{"formula": "hexagonal GaN", "case": "complex of a Cd atom occupying a Ga lattice site and a Cd atom occupying a Ga lattice site (Cd_Ga–Cd_Ga), charge -1, spin 1/2, about Cs symmetry, nucleus: Cd with 4 N at 2.15 to 2.19 Å, part of the defect, 2.19 Å from the atom with the most spin, the higher in isotropic coupling's size of 2 such", "xc": "r2SCAN on HSE06 geometries", "remark": "the isotropic part lacks core polarization", "isotropic ¹¹¹Cd hyperfine coupling a [MHz]": 226, "axial ¹¹¹Cd hyperfine coupling b (A∥ = a + 2b) [MHz]": -26.5}